crystal  space group  system  method  remark  result
Al2O3  -  recoiling O atom, corundum structure, bonded to 4 Al, 190-atom cell at 0 K, kicked along [1 -0.64 -0.36 -0.5], 54° from pointing at a bonded neighbour, on a line that passes 0.7 Å from the O atom 2.6 Å ahead  r2SCAN molecular dynamics  -  peak displacement of the struck atom (11.9 eV recoil) 1.44 Å; peak displacement of the struck atom (14.3 eV recoil) 1.60 Å; peak displacement of the struck atom (17.2 eV recoil) 1.82 Å; peak displacement of the struck atom (20.6 eV recoil) 2.33 Å; peak displacement of the struck atom (24.8 eV recoil) 3.58 Å; peak displacement of the struck atom (29.7 eV recoil) 3.75 Å
the gas-phase dissociative ionization e⁻ + MoCl4(PMe3)2 → MoCl4(PMe3)⁺ + PMe3 + 2 e⁻  -  -  r2SCAN-D4//ωB97X-D3(BJ)  not checked against measurements  reaction threshold energy from thermochemistry at 0 K 9.07 eV
gas-phase dissociative ionization e⁻ + SnH2Et → SnHEt⁺ + H + 2 e⁻  -  -  PBE0-D3(BJ)//ωB97X-D3(BJ)  not checked against measurements  reaction threshold energy from thermochemistry at 0 K 9.77 eV
amorphous SiO2 surface with an OH density of 4.1 nm⁻²  -  reaction Ru(tmm)(CO)3 → Ru(tmm)(CO)2* + CO (Ru(tmm)(CO)3 = tricarbonyl(trimethylenemethane)ruthenium) at a full inhibitor layer of (dimethylamino)trimethylsilane (bound by SiMe3(NMe2) + H* → SiC3H9* + C2H7N; 2.8 per nm²), simulation cell cross-section 1.45 nm²  ωB97M-V//r2SCAN+rVV10  not checked against measurements; from a constrained structure, not a true saddle; one patch of a glass that a learned potential made; the slab has a lower form  transition-state level, with the zero of energy at the separated reactants 2.32 eV; surface reaction barrier starting from the adsorbed state 2.91 eV; ΔE‡ shift of the TS level by the inhibitor (inhibited − uninhibited, best site on each) 1.48 eV
otherwise clean Si(001)-2×1, with one Ge atom just under the site  -  reaction H* + H* → H2(g) (recombinative desorption) at the two atoms of one dimer (Si-H and Si-H), 2.36 nm² cell  transition-state theory on r2SCAN+rVV10  this method missed its lab check on barriers  log10 of the rate coefficient for crossing the barrier, in s⁻¹, at 400 °C -4.5; log10 of the rate coefficient for crossing the barrier, in s⁻¹, at 600 °C -0.4; log10 of the rate coefficient for crossing the barrier, in s⁻¹, at 800 °C 2.2; log10 of the rate coefficient for crossing the barrier, in s⁻¹, at 1000 °C 4.0
surface reaction CH2OH* → HCHO* + H* on the Si-terminated IrSi(011) surface (axes b < a < c)  -  -  optB88-vdW//rev-vdW-DF2  not checked against measurements  reaction energy with each species adsorbed separately -0.64 eV
amorphous phase of In-Ga-Zn-O with 2:2:1 cation stoichiometry  -  O atom (bonded to 1 In, 2 Ga and 1 Zn at 1.88 to 2.32 Å), non-defective cell, melt-quench realization 5  r2SCAN  such values missed their lab check; a learned potential made the glass  ¹⁷O NMR quadrupolar coupling parameter C_Q 2.67 MHz; asymmetry parameter of the nuclear quadrupole interaction 0.60
S + In system (two neutral atoms in free space)  -  lowest-lying state found, measured from the free-atom dissociation limit  scalar-relativistic r2SCAN  not checked against measurements  energy relative to the separated atoms at R = 0.7 Å 509.4 eV; energy relative to the separated atoms at R = 0.8 Å 304.3 eV; energy relative to the separated atoms at R = 0.9 Å 186.0 eV; energy relative to the separated atoms at R = 1 Å 117.5 eV; energy relative to the separated atoms at R = 1.1 Å 76.18 eV; energy relative to the separated atoms at R = 1.2 Å 49.92 eV
CH3C(CH3)N(ads) → CH3C(CH2)N(ads) + H(ads) on Al3Ta(110)  -  -  non-spin-polarized r2SCAN+rVV10//rev-vdW-DF2 in VASP  the same calculation in rev-vdW-DF2 missed its lab check; these minima needn't be the lowest  E_TS − E_min, with min the local minimum just before the transition state 1.165 eV; barrier of the reverse reaction from the nearest minimum on the product side of the transition state 0.408 eV
bare Ru(0001)  -  reaction Ta(NMe2)5 → C10H29N5Ta* + H* (by C-H scission; Ta(NMe2)5 = pentakis(dimethylamido)tantalum) at a full inhibitor layer of acetylacetone (enol) (bound by Hacac → C5H7O2* + ½ H2; 2.5 per nm²), less one molecule per cell,, 1.57 nm² cell  optB88-vdW//r2SCAN+rVV10  not checked against measurements; a product has no bond to the surface, and might desorb  reaction energy with the products still adsorbed, referenced to the separated reactants -0.81 eV
amorphous InGaZnO4 with 6.9 OH per nm²  -  Si atom (bonded to 4 O, and to O of the surface) of intact adsorbed Si(OEt)4, coverage 0.86 per nm²  PBEsol ΔSCF on r2SCAN+rVV10 geometries  its lab check passed, but had no case like this; one small patch, and a learned potential made the glass; the surface is metastable, as it has a lower form; partly dissociated, with a bond stretched by over 18%; a bond of the surface opens  Si 2p3/2 binding energy (referenced to the vacuum level of the adsorbate-free surface, calibrated to one measured line) 106.63 eV
rearranged form of bare β-Ga2O3(010), after replacing 7.3 O per nm² by 2 Cl each  -  removal of one surface atom as GaCl3(g), 1.37 nm² cell  RPBE//r2SCAN+rVV10  not checked against measurements; a rebuilt layer, which a real surface needn't reach; an upper bound  removal energy at the easiest site found, with any ligands taken from the surface 0.23 eV
gas-phase dissociative ionization e⁻ + PtMe2 → PtMe⁺ + CH3 + 2 e⁻  -  -  B2GP-PLYP-D3(BJ)//ωB97X-D3(BJ)  not checked against measurements; lacks the spin-orbit correction  reaction threshold energy from thermochemistry at 0 K 11.91 eV
Br + Sr system (two neutral atoms in free space)  -  lowest-lying state found, measured from the free-atom dissociation limit  scalar-relativistic Hartree-Fock  not checked against measurements  energy relative to the separated atoms at R = 2.2 Å -0.691 eV; energy relative to the separated atoms at R = 2.4 Å -2.421 eV
amorphous phase of In-Ga-Zn-O with 1:1:4 cation stoichiometry  -  Zn atom (bonded to 5 O at 1.97 to 2.39 Å), non-defective cell, melt-quench realization 4  r2SCAN with semicore states  such values missed their lab check; a learned potential made the glass  ⁶⁷Zn quadrupolar coupling constant C_Q 29.8 MHz
the reaction CH3CHCH2* → CH3CHCH* + H* on Al/Sc-terminated Al3Sc(111)  -  -  rev-vdW-DF2  not checked against measurements  reaction energy with each species adsorbed separately 0.09 eV
(111)-oriented bixbyite In2O3 fluorinated to 3.4 bridging F per nm² and then covered with 1.1 adsorbed HF per nm²  -  1.78 nm^2 surface supercell  r2SCAN+rVV10  a rebuilt layer, which a real surface needn't reach; from a provisional projection  average ICOHP of the F-In bonds for added F coordinated to 1 In -4.68 eV; ⟨ICOBI⟩(F–In), added F, CN_In = 1 0.47
MoSi2  -  step along [1-11] on the (110) surface, C11b structure, unreconstructed, one layer high, from the vicinal (4 3 -1) surface with terraces 13.7 Å wide, third lowest-energy edge termination in PBEsol at midway chemical potentials, whose least coordinated atom is Mo with 5 neighbours, with 1 fewer Si atom per period than the crystal and its terraces would have, for the Mo atom with 5 neighbours within 3.13 Å  PBEsol  -  atomic shift from the bulk-truncated position perpendicular to the vicinal plane (positive toward the vacuum) -0.14 Å; average relative bond-length change Δd/d_bulk -4.0 %; ε_d − E_F (occupied states only) -1.93 eV
otherwise H-covered Si(110)  -  reaction H2O(g) → OH* + H* (dissociative adsorption) at two bonded surface atoms (bare Si and bare Si), 1.25 nm² cell  rev-vdW-DF2//r2SCAN+rVV10  r2SCAN+rVV10 missed its lab check on barriers  barrier height referenced to the adsorbed state 0.54 eV; ΔE‡ measured from the infinitely separated reactants -0.30 eV; reverse barrier 2.33 eV
amorphous phase of In-Ga-Zn-O with 3:1:2 cation stoichiometry  -  In atom (bonded to 5 O and 1 H; to 6 O without the defect; 1.99 Å from the defect) at an O vacancy holding one H (charge +1; as H on metal; the missing O was bonded to 2 In, 1 Ga and 1 Zn; nearest metals In at 2.0 Å, In at 2.2 Å, Ga at 2.3 Å, Zn at 2.9 Å and Ga at 3.3 Å)  r2SCAN  such values missed their lab check, which had only other elements; a learned potential made the glass; the sign means little, as η is near 1  QCC C_Q for In-115 140 MHz; asymmetry parameter of the nuclear quadrupole interaction 0.92
clean Si(001)-(2×1) under +1.5% biaxial strain  -  reaction In (second layer) + Si (top layer) → In (top layer) + Si (second layer) (direct exchange between the top two layers; the two bonded atoms swap places directly, with no adatom or vacancy to help), periodic surface cell, 2.44 nm²  RPBE//r2SCAN+rVV10  not checked against measurements  Δ_rE -0.58 eV
bare (001) surface of C54-TiSi2  -  B atom (bonded to 3 F, and to Si of the surface) of intact adsorbed BF3, areal coverage of 0.64 per square nanometer  RPBE ΔSCF on r2SCAN+rVV10 geometries  not checked against measurements; the thin slab distorts; the surface is metastable, as it has a lower form  ΔBE(B 1s) vs. B bonded to 3 F in gas-phase BF3, after adding the work function Φ of the adsorbate-free surface -6.46 eV
an O vacancy with added H near the interface of amorphous SiO2 on amorphous InGaZnO4 (model 2)  -  6.6 Å into the amorphous InGaZnO4 from interface 1  HISS  one site in one model; the passivant doesn't stay bonded at the defect; includes a wider rearrangement of the stack; its depth differs with its charge; not checked against measurements  detachment energy of hydrogen as a free atom when the Fermi level lies at the conduction band edge of amorphous InGaZnO4 2.84 eV
amorphous SiBCN with 8% H (modelled as Si28B24N54C8H10)  -  one CH4 molecule  transition-state theory on r2SCAN on r2SCAN+rVV10 geometries  not checked against measurements; the glass is a bond-switching model; for the intact gas, which may also react with the glass; uncertain by an order of magnitude or more; a real film may be far more permeable  lg P at 200 °C (permeability P in mol/(m·s·Pa), dilute permeant, median over 5 cells) -41.0; lg P at 400 °C (permeability P in mol/(m·s·Pa), dilute permeant, median over 5 cells) -33.4
amorphous phase of In-Ga-Zn-O with 1:2:1 cation stoichiometry  -  Ga atom (bonded to 4 O; 3.64 Å from the defect) at an O vacancy holding two H (charge 0; as two H on metals; the missing O was bonded to 1 Ga and 3 Zn; nearest metals Zn at 1.7 Å, Zn at 1.9 Å, Zn at 1.9 Å, Ga at 2.4 Å and In at 3.5 Å)  r2SCAN  such values missed their lab check; a learned potential made the glass; includes a lasting rearrangement of the glass  gallium-71 quadrupolar coupling C_Q 11.5 MHz; asymmetry parameter of the nuclear quadrupole interaction 0.55
tetragonal perovskite barium titanate  -  Mo incorporated on the Ti sublattice (MoTi)  HSE06  the perfect host is probably unstable at 0 K  ZPL for capture of a valence-band hole (initial charge state +1) 2.38 eV; reorganization energy for hole capture by the q = +1 defect 1.14 eV; ⟨ħω⟩ (h⁺ capture, initial q = +1) 77 meV; lower bound on the Huang–Rhys factor S for hole capture in charge state +1 14.7; classical activation barrier to radiationless hole capture at a centre of charge +1 0.34 eV; photoluminescence peak energy for radiative recombination of a valence-band hole with the defect in charge state +1 1.24 eV
gaseous GeCl4(py)  -  name: tetrachloro(pyridine)germanium  ωB97X-D3(BJ)  -  shortest center-to-ligand Ge-Cl distance 2.142 Å; longest Ge–Cl distance from the central atom to a ligand 2.173 Å; Ge–N interatomic distance 2.378 Å; Cl-Ge-Cl bond angle (min.) 97 deg; maximum Cl-Ge-Cl angle 120 deg; smallest Cl–Ge–N bond angle 81 deg
bare Mo(110)  -  surface Mo atom (bonded to 10 Mo, and to N of the adsorbate; level with the adsorbate-free surface's top heavy atom) beside reacted trisilylamine (split into H7NSi3 (on Mo) and 2 × H (on Mo)), coverage 0.89 per nm²  PBEsol ΔSCF on r2SCAN+rVV10 geometries  its lab check passed, but had no case like this; other products may be lower  Mo 3d5/2 core-level binding energy (CLBE, Fermi-level reference, aligned to one measured peak) 227.77 eV; XPS chemical shift of Mo 3d5/2 from the substrate component -0.12 eV
the reaction Rh(acac)* → Rh(CH3C(O)CC(CH3)O)* + H* on Al/Rh-terminated RhAl(110)  -  acac: acetylacetonate  rev-vdW-DF2  this method missed its lab check  forward barrier E_a,fwd, referenced to the adsorbed reactant 0.67 eV
non-crystalline In-Zn oxide of metal composition In:Zn = 1:3  -  Zn atom (with a share of the trapped electrons; neighbours O at 1.90, 1.94 and 1.99 Å; nearest metal In at 2.66 Å; 2.36 Å from the defect) at interstitial H (charge -1; as a hydroxyl; nearest metals Zn at 2.4 Å, Zn at 2.4 Å, In at 2.5 Å, In at 2.6 Å and Zn at 3.4 Å)  r2SCAN  such values missed their lab check; a learned potential made the glass; it may ionize in a larger cell; metals trap two of the electrons, and in HSE06 such forms are almost never as stable as charge +1  ⁶⁷Zn quadrupolar coupling constant C_Q 34.5 MHz; asymmetry parameter of the nuclear quadrupole interaction 0.17
InGaZnO4 (R3m) with Sb on 25% of the Zn sites (3.1×10²¹ cm⁻³)  -  crystal with Ga and Zn in separate layers, periodic array of neutral dopants, at the undoped r2SCAN lattice, site symmetry m, no spin-orbit coupling  HSE06 on r2SCAN geometries  this method missed its lab check  calculated ΔE_g (undoped host, same electron density, jellium background) -0.244 eV; absorption-edge upshift ΔE (undoped host + jellium, same electron concentration n) 1.878 eV; optical effective mass of the undoped host with the same number of electrons added in a jellium background 0.610 m0; bare free-carrier plasmon energy of the impurity-free host with the same number of added electrons in jellium 2.63 eV
NiAl  Pm-3m  Ta migration by the vacancy mechanism, on Ni's site, paired with a vacancy of Ni, rich limits set by the pure elements or spontaneous vacancies, ignoring other compounds  optB86b-vdW on r2SCAN geometries  the same calculation in r2SCAN missed its lab check; an upper bound; diffusion in real samples may be far faster  activation energy of diffusion with equilibrium vacancies, Ni-rich 3.39 eV; activation energy of diffusion with equilibrium vacancies, Al-rich 2.32 eV